Formula & Symmetry & System & Theory & Remark & Result & experiment \\
\hline
FeCo2MnNi4 & P-4m2 & - & MACE-MPA-0 (machine-learned potential) & - & Hill-averaged shear modulus G$_H$ 97.70 GPa; Hill-averaged Young's modulus 249.3 GPa; elastic stiffness constant C$_{11}$ 273.7 GPa; elastic stiffness constant C$_{12}$ 129.3 GPa; elastic stiffness constant C$_{13}$ 150.3 GPa; elastic stiffness constant C$_{33}$ 260.1 GPa & - \\
Bi2FeGaO6 & R3 & - & MACE-MPA-0 (machine-learned potential) & - & Hill-averaged shear modulus G$_H$ 43.75 GPa; Hill-averaged Young's modulus 114.2 GPa; elastic stiffness constant C$_{11}$ 211.3 GPa; elastic stiffness constant C$_{12}$ 108.8 GPa; elastic stiffness constant C$_{13}$ 38.23 GPa; elastic stiffness constant C$_{33}$ 134.3 GPa & - \\
Co$_5$Ni$_3$SiGe$_3$ & P3m1 & - & PET-OMat-S (machine-learned potential) & - & Hill-averaged shear modulus G$_H$ 32.04 GPa; Hill-averaged Young's modulus 90.28 GPa; elastic stiffness constant C$_{11}$ 279.3 GPa; elastic stiffness constant C$_{12}$ 223.7 GPa; elastic stiffness constant C$_{13}$ 115.7 GPa; elastic stiffness constant C$_{33}$ 159.7 GPa & - \\
GaP & F$\bar{4}$3m & on the lattice of InP & PBE+D3(BJ) & - & Hill-averaged shear modulus G$_H$ 35.66 GPa; Hill-averaged Young's modulus 66.70 GPa; elastic stiffness constant C$_{11}$ 61.17 GPa; elastic stiffness constant C$_{12}$ -1.06 GPa; elastic stiffness constant C$_{44}$ 39.06 GPa; Voigt-Reuss-Hill Poisson ratio ν$_{VRH}$ -0.065 & unstrained GaP (zincblende, F-43m): shear modulus 58 GPa (isotropic polycrystal average), Young's modulus 142.9 GPa (isotropic polycrystal average), Poisson's ratio 0.307 \\
In$_4$NPAs$_2$ & Cm & - & DFT (PBEsol) & doubtful & Hill-averaged shear modulus G$_H$ 25.76 GPa; Hill-averaged Young's modulus 68.51 GPa; Voigt-Reuss-Hill Poisson ratio ν$_{VRH}$ 0.330; empirical Vickers hardness estimate 3.890 GPa; longitudinal wave speed c$_L$ in a polycrystal 4.220 km/s; polycrystalline transverse sound velocity 2.127 km/s & - \\
HfZrCuP & P21/m & - & MACE-MPA-0 (machine-learned potential) & - & Hill-averaged shear modulus G$_H$ 81.92 GPa; Hill-averaged Young's modulus 209.6 GPa; Voigt-Reuss-Hill Poisson ratio ν$_{VRH}$ 0.279; longitudinal wave speed c$_L$ in a polycrystal 5.429 km/s; polycrystalline transverse sound velocity 3.004 km/s; Debye temperature from elastic constants 390.2 K & - \\
BaRu$_2$Bi$_2$ & I4/mmm & - & MACE-MPA-0 (machine-learned potential) & - & Hill-averaged shear modulus G$_H$ 30.53 GPa; Hill-averaged Young's modulus 78.78 GPa; elastic stiffness constant C$_{11}$ 105.8 GPa; elastic stiffness constant C$_{12}$ 55.59 GPa; elastic stiffness constant C$_{13}$ 44.40 GPa; elastic stiffness constant C$_{33}$ 75.93 GPa & - \\
ordered YSc$_{0.5}$Al$_{0.5}$N$_2$ & I4/mmm & - & SevenNet-l3i5 (machine-learned potential) & - & Hill-averaged shear modulus G$_H$ 110.4 GPa; Hill-averaged Young's modulus 275.4 GPa; elastic stiffness constant C$_{11}$ 298.4 GPa; elastic stiffness constant C$_{12}$ 105.1 GPa; elastic stiffness constant C$_{13}$ 124.0 GPa; elastic stiffness constant C$_{33}$ 340.6 GPa & - \\
ordered Cd$_{0.5}$Hg$_{0.25}$Zn$_{0.25}$S & P3m1 & P3m1 order with 30% unlike pairs & Stillinger-Weber (force field) & - & Hill-averaged shear modulus G$_H$ 35.33 GPa; Hill-averaged Young's modulus 91.22 GPa; elastic stiffness constant C$_{11}$ 124.5 GPa; elastic stiffness constant C$_{12}$ 48.61 GPa; elastic stiffness constant C$_{13}$ 45.36 GPa; elastic stiffness constant C$_{33}$ 127.5 GPa & - \\
Al$_2$GaSb$_2$As & P3m1 & - & PBE+D3(BJ) & - & Hill-averaged shear modulus G$_H$ 30.10 GPa; Hill-averaged Young's modulus 76.65 GPa; elastic stiffness constant C$_{11}$ 98.67 GPa; elastic stiffness constant C$_{12}$ 38.68 GPa; elastic stiffness constant C$_{13}$ 28.92 GPa; elastic stiffness constant C$_{33}$ 116.5 GPa & - \\
InScO$_3$ & R3c & - & MACE-MPA-0 (machine-learned potential) & - & Hill-averaged shear modulus G$_H$ 71.38 GPa; Hill-averaged Young's modulus 186.7 GPa; elastic stiffness constant C$_{11}$ 274.4 GPa; elastic stiffness constant C$_{12}$ 134.2 GPa; elastic stiffness constant C$_{13}$ 103.9 GPa; elastic stiffness constant C$_{33}$ 234.2 GPa & - \\
CdBe$_5$Se$_6$ & P3m1 & - & PET-OMAD-S (machine-learned potential) & - & Hill-averaged shear modulus G$_H$ 38.71 GPa; Hill-averaged Young's modulus 97.80 GPa; elastic stiffness constant C$_{11}$ 117.2 GPa; elastic stiffness constant C$_{12}$ 42.47 GPa; elastic stiffness constant C$_{13}$ 34.46 GPa; elastic stiffness constant C$_{33}$ 167.2 GPa & - \\
NbTiSi$_4$ & C2/m & - & MACE-MPA-0 (machine-learned potential) & - & Hill-averaged shear modulus G$_H$ 91.55 GPa; Hill-averaged Young's modulus 230.9 GPa; Voigt-Reuss-Hill Poisson ratio ν$_{VRH}$ 0.261; longitudinal wave speed c$_L$ in a polycrystal 7.689 km/s; polycrystalline transverse sound velocity 4.372 km/s; Debye temperature from elastic constants 591.7 K & - \\
PdFe & R-3m & - & EAM (force field) & - & Hill-averaged shear modulus G$_H$ 52.84 GPa; Hill-averaged Young's modulus 143.8 GPa; elastic stiffness constant C$_{11}$ 269.6 GPa; elastic stiffness constant C$_{12}$ 135.7 GPa; elastic stiffness constant C$_{13}$ 113.7 GPa; elastic stiffness constant C$_{33}$ 282.3 GPa & - \\
K$_6$ZnTe$_4$ & P6$_3$mc & - & PET-OMat-S (machine-learned potential) & - & Hill-averaged shear modulus G$_H$ 7.04 GPa; Hill-averaged Young's modulus 18.30 GPa; elastic stiffness constant C$_{11}$ 27.37 GPa; elastic stiffness constant C$_{12}$ 11.65 GPa; elastic stiffness constant C$_{13}$ 10.94 GPa; elastic stiffness constant C$_{33}$ 18.59 GPa & - \\
KBiSn$_2$O$_6$ & C2/m & - & MACE-MPA-0 (machine-learned potential) & - & Hill-averaged shear modulus G$_H$ 27.52 GPa; Hill-averaged Young's modulus 73.70 GPa; Voigt-Reuss-Hill Poisson ratio ν$_{VRH}$ 0.339; longitudinal wave speed c$_L$ in a polycrystal 4.670 km/s; polycrystalline transverse sound velocity 2.304 km/s; Debye temperature from elastic constants 290.5 K & - \\
HfNi$_4$Sn & F$\bar{4}$3m & - & PET-OMat-S (machine-learned potential) & - & Hill-averaged shear modulus G$_H$ 59.28 GPa; Hill-averaged Young's modulus 158.7 GPa; elastic stiffness constant C$_{11}$ 216.7 GPa; elastic stiffness constant C$_{12}$ 136.8 GPa; elastic stiffness constant C$_{44}$ 77.24 GPa; Voigt-Reuss-Hill Poisson ratio ν$_{VRH}$ 0.338 & - \\
MgSnN$_2$ & R3m & - & DFT (PBEsol) & - & Hill-averaged shear modulus G$_H$ 54.36 GPa; Hill-averaged Young's modulus 142.0 GPa; elastic stiffness constant C$_{11}$ 225.1 GPa; elastic stiffness constant C$_{12}$ 89.92 GPa; elastic stiffness constant C$_{13}$ 60.40 GPa; elastic stiffness constant C$_{33}$ 230.5 GPa & - \\
MoCoNi2 & F-43m & - & EAM (force field) & - & Hill-averaged shear modulus G$_H$ 35.71 GPa; Hill-averaged Young's modulus 99.46 GPa; elastic stiffness constant C$_{11}$ 160.9 GPa; elastic stiffness constant C$_{12}$ 150.9 GPa; elastic stiffness constant C$_{44}$ 96.32 GPa; Voigt-Reuss-Hill Poisson ratio ν$_{VRH}$ 0.393 & - \\
MoNiSi$_2$ & P4/mmm & - & MACE-MPA-0 (machine-learned potential) & - & Hill-averaged shear modulus G$_H$ 61.96 GPa; Hill-averaged Young's modulus 171.8 GPa; elastic stiffness constant C$_{11}$ 301.6 GPa; elastic stiffness constant C$_{12}$ 246.8 GPa; elastic stiffness constant C$_{13}$ 207.0 GPa; elastic stiffness constant C$_{33}$ 341.0 GPa & - \\
SnSi$_5$ & I$\bar{4}$m2 & - & DFT-LDA & - & Hill-averaged shear modulus G$_H$ 56.22 GPa; Hill-averaged Young's modulus 138.2 GPa; elastic stiffness constant C$_{11}$ 168.6 GPa; elastic stiffness constant C$_{12}$ 30.90 GPa; elastic stiffness constant C$_{13}$ 56.46 GPa & - \\
Ag2Ta2P3Cl3 & Amm2 & - & MACE-MPA-0 (machine-learned potential) & - & Hill-averaged shear modulus G$_H$ 25.24 GPa; Hill-averaged Young's modulus 66.26 GPa & - \\
ordered Ga$_{0.5}$In$_{0.5}$As$_{0.5}$Sb$_{0.5}$ & R3m & - & DFT (PBE) & - & Hill-averaged shear modulus G$_H$ 26.64 GPa; Hill-averaged Young's modulus 67.08 GPa; elastic stiffness constant C$_{11}$ 86.65 GPa; elastic stiffness constant C$_{12}$ 29.21 GPa; elastic stiffness constant C$_{13}$ 22.98 GPa; elastic stiffness constant C$_{33}$ 94.19 GPa & - \\
ordered Ga$_{0.5}$Al$_{0.5}$P & P3m1 & on the lattice of GaAlAs2 & PET-MAD-S 1.6+D3(BJ) (machine-learned potential) & - & Hill-averaged shear modulus G$_H$ 45.12 GPa; Hill-averaged Young's modulus 105.0 GPa; elastic stiffness constant C$_{11}$ 118.0 GPa; elastic stiffness constant C$_{12}$ 26.52 GPa; elastic stiffness constant C$_{13}$ 11.93 GPa; elastic stiffness constant C$_{33}$ 131.8 GPa & - \\
ScPtSb & F-43m & on the lattice of ScNiSb & PET-OMat-S (machine-learned potential) & - & Hill-averaged shear modulus G$_H$ 71.15 GPa; Hill-averaged Young's modulus 191.8 GPa; elastic stiffness constant C$_{11}$ 288.0 GPa; elastic stiffness constant C$_{12}$ 171.1 GPa; elastic stiffness constant C$_{44}$ 81.13 GPa; Voigt-Reuss-Hill Poisson ratio ν$_{VRH}$ 0.348 & - \\
ordered Ba$_{0.5}$Ca$_{0.5}$AuSi & Pmm2 & - & PET-OMAD-S (machine-learned potential) & - & Hill-averaged shear modulus G$_H$ 26.20 GPa; Hill-averaged Young's modulus 69.07 GPa & - \\
Cu$_5$Hg & P3m1 & - & PET-OMAD-S (machine-learned potential) & - & Hill-averaged shear modulus G$_H$ 33.62 GPa; Hill-averaged Young's modulus 92.98 GPa; elastic stiffness constant C$_{11}$ 181.8 GPa; elastic stiffness constant C$_{12}$ 130.3 GPa; elastic stiffness constant C$_{13}$ 92.65 GPa; elastic stiffness constant C$_{33}$ 197.0 GPa & - \\
Ge5SiN8 & R-3m & - & PET-OMat-S+D3(BJ) (machine-learned potential) & - & Hill-averaged shear modulus G$_H$ 186.5 GPa; Hill-averaged Young's modulus 439.1 GPa; elastic stiffness constant C$_{11}$ 514.5 GPa; elastic stiffness constant C$_{12}$ 114.5 GPa; elastic stiffness constant C$_{13}$ 54.58 GPa; elastic stiffness constant C$_{33}$ 566.5 GPa & - \\
ordered Sn$_{0.25}$Ge$_{0.75}$S & Cmmm & - & PET-OMAD-S (machine-learned potential) & - & Hill-averaged shear modulus G$_H$ 32.19 GPa; Hill-averaged Young's modulus 83.10 GPa & - \\
BaMnAsBi & I4/mmm & - & DFT (PBE) & - & Hill-averaged shear modulus G$_H$ 26.78 GPa; Hill-averaged Young's modulus 65.95 GPa; maximum site-projected spin moment 3.684 μ_B; Voigt-Reuss-Hill Poisson ratio ν$_{VRH}$ 0.231; longitudinal wave speed c$_L$ in a polycrystal 3.347 km/s; polycrystalline transverse sound velocity 1.979 km/s & - \\
Na$_3$AuO & Pm$\bar{3}$m & - & SevenNet-0 (machine-learned potential) & - & Hill-averaged shear modulus G$_H$ 19.80 GPa; Hill-averaged Young's modulus 49.49 GPa; elastic stiffness constant C$_{11}$ 63.33 GPa; elastic stiffness constant C$_{12}$ 17.70 GPa; elastic stiffness constant C$_{44}$ 18.02 GPa; Voigt-Reuss-Hill Poisson ratio ν$_{VRH}$ 0.249 & - \\
NaV4BiO8 & R3m & - & SevenNet-0 (machine-learned potential) & doubtful: it relaxed to a cell whose proportions differ from the given one's by over 8% & Hill-averaged shear modulus G$_H$ 19.98 GPa; Hill-averaged Young's modulus 57.05 GPa; elastic stiffness constant C$_{11}$ 168.1 GPa; elastic stiffness constant C$_{12}$ 115.4 GPa; elastic stiffness constant C$_{13}$ 111.1 GPa; elastic stiffness constant C$_{33}$ 166.6 GPa & - \\